{"formula": "rhombohedral sodium platinum gallium oxide Na3PtGa3O8", "sg": "R-3m", "xc": "DFT (r2SCAN)", "quadrupole coupling size (Ga) [MHz]": 12.7, "highest NQR line (Ga) [MHz]": 6.44}
{"formula": "Sc6P2S", "sg": "P21/c", "xc": "DFT (r2SCAN)", "mean Bader charge (Sc) [e]": 1.02, "mean Bader charge (P) [e]": -2.20, "mean Bader charge (S) [e]": -1.73}
{"formula": "tetragonal tin fluoride SnF2", "sg": "P42/mnm", "xc": "DFT (r2SCAN)", "hole mass (in the ab plane) [m_e]": 1.2, "hole mass (along c) [m_e]": 1.6}
{"formula": "CaPdPt3B", "sg": "P6/mmm", "xc": "DFT (r2SCAN)", "mean Bader basin volume (Ca) [Å³]": 13.2, "mean Bader basin volume (Pd) [Å³]": 18.6, "mean Bader basin volume (Pt) [Å³]": 19.7, "mean Bader basin volume (B) [Å³]": 6.1}